{"formula": "Ruddlesden-Popper Sr₂SnO₄", "sg": "I4/mmm, no. 139", "xc": "HSE", "electronic permittivity": 3.50, "refractive index": 1.87, "birefringence": 0.022, "reflectance below the gap": 0.092, "electronic polarisability [Å³ per formula unit]": 11.3}
{"formula": "AgSnVO₅", "sg": "C2/c, no. 15", "xc": "r²SCAN", "remark": "has imaginary modes", "electronic permittivity": 4.41, "refractive index": 2.10, "birefringence": 0.126, "reflectance below the gap": 0.126, "electronic polarisability [Å³ per formula unit]": 13.7, "highest polar longitudinal frequency [cm-1]": 915}
{"formula": "β-KCeF₄", "xc": "r2SCAN+U and HSE06", "electronic permittivity": 2.30, "ionic permittivity": 6.54, "refractive index": 1.52, "birefringence": 0.044, "reflectance below the gap": 0.042, "electronic polarisability [Å³ per formula unit]": 6.72}
{"formula": "Ba₂Cu₂NiF₁₂", "sg": "P-1, no. 2", "xc": "r2SCAN+U and HSE06", "electronic permittivity": 3.28, "ionic permittivity": 5.90, "refractive index": 1.81, "birefringence": 0.212, "reflectance below the gap": 0.083, "electronic polarisability [Å³ per formula unit]": 23.1}
{"formula": "Mg₂TiO₄", "sg": "Pbam, no. 55", "xc": "HSE", "electronic permittivity": 3.86, "refractive index": 1.97, "birefringence": 0.230, "reflectance below the gap": 0.106, "electronic polarisability [Å³ per formula unit]": 8.32, "expt.": "Mg2TiO4 (cubic, Fd-3m): refractive index 1.959 (at 589 nm)"}
{"formula": "In2SnTeO8", "sg": "Cmmm", "xc": "r²SCAN", "electronic permittivity": 4.18, "ionic permittivity": 7.66, "refractive index": 2.04, "birefringence": 0.138, "reflectance below the gap": 0.118, "electronic polarisability [Å³ per formula unit]": 18.3}
{"formula": "BaCu2Si2O7", "sg": "Pnma", "xc": "HSE", "electronic permittivity": 3.15, "refractive index": 1.78, "birefringence": 0.074, "reflectance below the gap": 0.078, "electronic polarisability [Å³ per formula unit]": 15.6}
{"formula": "anti-bixbyite Mg₃P₂", "xc": "HSE", "electronic permittivity": 6.38, "refractive index": 2.53, "birefringence": 0.000, "reflectance below the gap": 0.187, "electronic polarisability [Å³ per formula unit]": 16.6}